Within DFT-r2SCAN, a free-standing 1.17 nm thick (110) film of cubic columbium (Im-3m) (5 atomic layers, with 6.4 N atoms/nm² adsorbed in an ordered layer on the top face, 300 K, current along [1-1-1]) (remark: not checked against measurements; magnetic here, unlike the bulk, perhaps spuriously; functionals differ widely on its moments) is found to have a Sharvin conductance per unit width of 14.4 G₀/nm, a Sharvin conductance per unit area of 0.953 ×10¹⁵ S/m², a specific ballistic conductance (G/A) divided by its bulk value of 0.515, a conductivity ratio σ/σ_bulk assuming equal, constant relaxation times of 0.340, a G↑/(G↑ + G↓) in the ballistic limit (↑ = majority spin) of 52 % and a ballistic conductance normalised by that of the bare film for the same transport direction of 0.700.
A free-standing 1.43 nm thick (110) film of cubic ScAl (Pm-3m) (6 atomic layers, 300 K, current along [1-10]) was studied in PBEsol on rescaled r2SCAN geometries (remark: not checked against measurements), where its ballistic conductance per unit width at E − E_F = -0.2 eV equals 6.73 G₀/nm, its ballistic conductance per unit width at E − E_F = -0.1 eV equals 6.21 G₀/nm, its ballistic conductance per unit width at E − E_F = +0.1 eV equals 7.20 G₀/nm and its ballistic conductance per unit width at E − E_F = +0.2 eV equals 7.92 G₀/nm.
A free-standing 0.47 nm thick (110) film of cubic tantalum(IV) carbide (Fm-3m) (3 atomic layers, 300 K, current along [1-10]) was studied in PBEsol on rescaled r2SCAN geometries (remark: not checked against measurements), where its Sharvin conductance per unit width equals 6.23 G₀/nm, its Sharvin conductance per unit area equals 1.02 ×10¹⁵ S/m², its specific ballistic conductance (G/A) divided by its bulk value equals 0.946, its conductivity ratio σ/σ_bulk assuming equal, constant relaxation times equals 0.575 and its G↑/(G↑ + G↓) in the ballistic limit (↑ = majority spin) equals 52 %.
A free-standing 1.13 nm thick (11-20) film of hexagonal molybdenum monophosphide (P-6m2) (7 atomic layers, with 5.6 O atoms/nm² adsorbed in an ordered layer on the top face, 300 K, current along [0001]) was studied in DFT-r2SCAN (remark: not checked against measurements; magnetic here, unlike the bulk, perhaps spuriously; functionals differ widely on its moments), where its ballistic conductance per unit width at E − E_F = -0.2 eV equals 6.90 G₀/nm, its ballistic conductance per unit width at E − E_F = -0.1 eV equals 6.44 G₀/nm, its ballistic conductance per unit width at E − E_F = +0.1 eV equals 7.33 G₀/nm and its ballistic conductance per unit width at E − E_F = +0.2 eV equals 7.68 G₀/nm.
Within DFT-r2SCAN, a free-standing 2.95 nm thick (001) film of tetragonal niobium monoarsenide (I4_1md) (20 atomic layers, unlike faces with the top one Nb-terminated, 300 K, current along the more conductive in-plane <100> axis) (remark: not checked against measurements; magnetic here, unlike the bulk, perhaps spuriously) is found to have a ballistic conductance per unit width at E − E_F = -0.2 eV of 9.92 G₀/nm, a ballistic conductance per unit width at E − E_F = -0.1 eV of 8.40 G₀/nm, a ballistic conductance per unit width at E − E_F = +0.1 eV of 5.87 G₀/nm and a ballistic conductance per unit width at E − E_F = +0.2 eV of 5.86 G₀/nm.
A free-standing 1.28 nm thick (100) film of orthorhombic nickel monosilicide (Pnma) (20 atomic layers, both faces Si-terminated and cut 0.87 Å above the next Ni layer, with 5.4 H atoms/nm² adsorbed in an ordered layer on the top face, 300 K, current along [010]) was studied in RPBE on rescaled r2SCAN geometries (remark: not checked against measurements), where its Sharvin conductance per unit width equals 6.70 G₀/nm, its Sharvin conductance per unit area equals 0.399 ×10¹⁵ S/m², its specific ballistic conductance (G/A) divided by its bulk value equals 0.709, its conductivity ratio σ/σ_bulk assuming equal, constant relaxation times equals 0.461 and its ballistic conductance normalised by that of the bare film for the same transport direction equals 0.773.
Within PBEsol on rescaled r2SCAN geometries, a free-standing 3.05 nm thick (112) film of tetragonal Al3Hf (I4/mmm) (D022 structure, 13 atomic layers, 300 K, current along [1-10]) (remark: not checked against measurements) is found to have a Sharvin conductance per unit width of 11.8 G₀/nm, a Sharvin conductance per unit area of 0.299 ×10¹⁵ S/m², a specific ballistic conductance (G/A) divided by its bulk value of 0.647 and a conductivity ratio σ/σ_bulk assuming equal, constant relaxation times of 0.400.
Within DFT-r2SCAN, a free-standing 0.76 nm thick (111) film of CoSi (P213) (12 atomic layers, unlike faces with the top one Co-terminated and cut 0.71 Å above the next Si layer, with 3 F atoms/nm² adsorbed in an ordered layer on the top face, 300 K, current along [1-21]) (remark: not checked against measurements; magnetic here, unlike the bulk, perhaps spuriously; functionals differ widely on its moments) is found to have a ballistic conductance per unit width at E − E_F = -0.2 eV of 1.25 G₀/nm, a ballistic conductance per unit width at E − E_F = -0.1 eV of 1.21 G₀/nm, a ballistic conductance per unit width at E − E_F = +0.1 eV of 2.32 G₀/nm and a ballistic conductance per unit width at E − E_F = +0.2 eV of 2.88 G₀/nm.
Within PBEsol on rescaled r2SCAN geometries, a free-standing 1.82 nm thick (001) film of orthorhombic hafnium disilicide (Cmcm) (10 atomic layers, 300 K, current along [1-10]) (remark: not checked against measurements) is found to have a ballistic conductance per unit width at E − E_F = -0.2 eV of 5.99 G₀/nm, a ballistic conductance per unit width at E − E_F = -0.1 eV of 5.55 G₀/nm, a ballistic conductance per unit width at E − E_F = +0.1 eV of 2.76 G₀/nm and a ballistic conductance per unit width at E − E_F = +0.2 eV of 1.82 G₀/nm.
A free-standing 2.97 nm thick (111) film of cubic osmium monosilicide (Pm-3m) (35 atomic layers, both faces Si-terminated, 300 K, current along [1-21]) was studied in RPBE on rescaled r2SCAN geometries (remark: not checked against measurements), where its ballistic conductance per unit width at E − E_F = -0.2 eV equals 18.9 G₀/nm, its ballistic conductance per unit width at E − E_F = -0.1 eV equals 16.8 G₀/nm, its ballistic conductance per unit width at E − E_F = +0.1 eV equals 14.6 G₀/nm and its ballistic conductance per unit width at E − E_F = +0.2 eV equals 13.3 G₀/nm.
Within PBEsol + non-self-consistent spin-orbit coupling on rescaled r2SCAN geometries, a free-standing 1.94 nm thick (100) film of IrSi (Pnma) (21 atomic layers, both faces Si-terminated and cut 1.00 Å above the next Ir layer, 300 K, current along [001]) (remark: not checked against measurements) is found to have a ballistic conductance per unit width at E − E_F = -0.2 eV of 9.48 G₀/nm, a ballistic conductance per unit width at E − E_F = -0.1 eV of 9.79 G₀/nm, a ballistic conductance per unit width at E − E_F = +0.1 eV of 9.50 G₀/nm and a ballistic conductance per unit width at E − E_F = +0.2 eV of 9.11 G₀/nm.
A free-standing 0.73 nm thick (110) film of Ta2Si (I4/mcm) (7 atomic layers, both faces Ta-terminated and cut 0.75 Å above the next Si layer, 300 K, current along [1-1-1]) was studied in RPBE on rescaled r2SCAN geometries (remark: not checked against measurements), where its ballistic conductance per unit width at E − E_F = -0.2 eV equals 6.16 G₀/nm, its ballistic conductance per unit width at E − E_F = -0.1 eV equals 5.20 G₀/nm, its ballistic conductance per unit width at E − E_F = +0.1 eV equals 5.93 G₀/nm and its ballistic conductance per unit width at E − E_F = +0.2 eV equals 5.61 G₀/nm.
Within PBEsol on rescaled r2SCAN geometries, a free-standing 1.83 nm thick (112) film of tetragonal diplatinum silicide (I4/mmm) (9 atomic layers, 300 K, current along [1-10]) (remark: not checked against measurements) is found to have a Sharvin conductance per unit width of 8.32 G₀/nm, a Sharvin conductance per unit area of 0.353 ×10¹⁵ S/m², a specific ballistic conductance (G/A) divided by its bulk value of 0.652 and a conductivity ratio σ/σ_bulk assuming equal, constant relaxation times of 0.395.
A free-standing 0.57 nm thick (001) film of tetragonal tantalum monophosphide (I4_1md) (4 atomic layers, unlike faces with the top one Ta-terminated, with 9 Cl atoms/nm² adsorbed in an ordered layer on the top face, 300 K, current along the more conductive in-plane <100> axis) was studied in DFT-r2SCAN (remark: not checked against measurements), where its ballistic conductance per unit width at E − E_F = -0.2 eV equals 5.40 G₀/nm, its ballistic conductance per unit width at E − E_F = -0.1 eV equals 5.43 G₀/nm, its ballistic conductance per unit width at E − E_F = +0.1 eV equals 5.91 G₀/nm and its ballistic conductance per unit width at E − E_F = +0.2 eV equals 5.50 G₀/nm.
Within PBEsol on rescaled r2SCAN geometries, a free-standing 1.08 nm thick (100) film of cubic platinum dialuminide (Fm-3m) (7 atomic layers, both faces Al-terminated, 300 K, current along [011]) (remark: not checked against measurements) is found to have a Sharvin conductance per unit width of 9.87 G₀/nm, a Sharvin conductance per unit area of 0.707 ×10¹⁵ S/m², a specific ballistic conductance (G/A) divided by its bulk value of 0.795 and a conductivity ratio σ/σ_bulk assuming equal, constant relaxation times of 0.656.
Within RPBE on rescaled r2SCAN geometries, a free-standing 2.93 nm thick (010) film of TiSi2 (Cmcm) (21 atomic layers, both faces Si-terminated and cut 1.99 Å above the next Ti layer, 300 K, current along [100]) (remark: not checked against measurements) is found to have a ballistic conductance per unit width at E − E_F = -0.2 eV of 16.8 G₀/nm, a ballistic conductance per unit width at E − E_F = -0.1 eV of 15.9 G₀/nm, a ballistic conductance per unit width at E − E_F = +0.1 eV of 14.6 G₀/nm and a ballistic conductance per unit width at E − E_F = +0.2 eV of 14.0 G₀/nm.
A free-standing 3.9 nm thick (100) film of cubic PtAl (P2_13) (32 atomic layers, both faces Al/Pt-terminated and cut 0.92 Å above the next Al/Pt layer, 300 K, current along the more conductive in-plane <100> axis) was studied in DFT-r2SCAN (remark: not checked against measurements), where its ballistic conductance per unit width at E − E_F = -0.2 eV equals 14.7 G₀/nm, its ballistic conductance per unit width at E − E_F = -0.1 eV equals 10.6 G₀/nm, its ballistic conductance per unit width at E − E_F = +0.1 eV equals 8.78 G₀/nm and its ballistic conductance per unit width at E − E_F = +0.2 eV equals 9.08 G₀/nm.
A free-standing 1.05 nm thick (100) film of OsAl (Pm-3m) (7 atomic layers, both faces Al-terminated, 300 K, current along [010]) was studied in RPBE on rescaled r2SCAN geometries (remark: not checked against measurements), where its ballistic conductance per unit width at E − E_F = -0.2 eV equals 13.3 G₀/nm, its ballistic conductance per unit width at E − E_F = -0.1 eV equals 13.3 G₀/nm, its ballistic conductance per unit width at E − E_F = +0.1 eV equals 10.2 G₀/nm and its ballistic conductance per unit width at E − E_F = +0.2 eV equals 7.84 G₀/nm.
Within PBEsol on rescaled r2SCAN geometries, a free-standing 3 nm thick (10-10) film of trigonal Pd2Al3 (P-3m1) (25 atomic layers, both faces Al-terminated, 300 K, current along [1-210]) (remark: not checked against measurements) is found to have a ballistic conductance per unit width at E − E_F = -0.2 eV of 19.8 G₀/nm, a ballistic conductance per unit width at E − E_F = -0.1 eV of 19.4 G₀/nm, a ballistic conductance per unit width at E − E_F = +0.1 eV of 18.7 G₀/nm and a ballistic conductance per unit width at E − E_F = +0.2 eV of 20.0 G₀/nm.
A free-standing 2.34 nm thick (110) film of AuAl2 (Fm-3m) (11 atomic layers, 300 K, current along [1-10]) was studied in DFT-r2SCAN (remark: not checked against measurements), where its ballistic conductance per unit width at E − E_F = -0.2 eV equals 20.0 G₀/nm, its ballistic conductance per unit width at E − E_F = -0.1 eV equals 19.6 G₀/nm, its ballistic conductance per unit width at E − E_F = +0.1 eV equals 19.0 G₀/nm and its ballistic conductance per unit width at E − E_F = +0.2 eV equals 18.9 G₀/nm.
Within r2SCAN on rescaled PBEsol geometries, a free-standing 1.84 nm thick (110) film of Co (Fm-3m) (15 atomic layers, 300 K, current along [001]) (remark: not checked against measurements; a lower magnetic state may have been missed) is found to have a Sharvin conductance per unit width of 27.0 G₀/nm, a Sharvin conductance per unit area of 1.12 ×10¹⁵ S/m², a specific ballistic conductance (G/A) divided by its bulk value of 0.892, a conductivity ratio σ/σ_bulk assuming equal, constant relaxation times of 0.751 and a G↑/(G↑ + G↓) in the ballistic limit (↑ = majority spin) of 41 %.
A free-standing 1.8 nm thick (100) film of cubic hafnium(III) nitride (Fm-3m) (8 atomic layers, 300 K, current along [011]) was studied in RPBE on rescaled r2SCAN geometries (remark: not checked against measurements), where its Sharvin conductance per unit width equals 22.4 G₀/nm, its Sharvin conductance per unit area equals 0.951 ×10¹⁵ S/m², its specific ballistic conductance (G/A) divided by its bulk value equals 0.841 and its conductivity ratio σ/σ_bulk assuming equal, constant relaxation times equals 0.753.
A free-standing 5.38 nm thick (001) film of tetragonal zirconium trialuminide (I4/mmm) (D023 structure, 37 atomic layers, both faces Al-terminated and cut 2.14 Å above the next Al/Zr layer, 300 K, current along [110]) was studied in PBEsol on rescaled r2SCAN geometries (remark: not checked against measurements), where its Sharvin conductance per unit width equals 30.1 G₀/nm, its Sharvin conductance per unit area equals 0.435 ×10¹⁵ S/m², its specific ballistic conductance (G/A) divided by its bulk value equals 1.00 and its conductivity ratio σ/σ_bulk assuming equal, constant relaxation times equals 0.937.
A free-standing 0.52 nm thick (010) film of orthorhombic palladium monosilicide (Pnma) (3 atomic layers, 300 K, current along [100]) was studied in RPBE on rescaled r2SCAN geometries (remark: not checked against measurements), where its Sharvin conductance per unit width equals 2.60 G₀/nm, its Sharvin conductance per unit area equals 0.385 ×10¹⁵ S/m², its specific ballistic conductance (G/A) divided by its bulk value equals 0.663 and its conductivity ratio σ/σ_bulk assuming equal, constant relaxation times equals 0.315.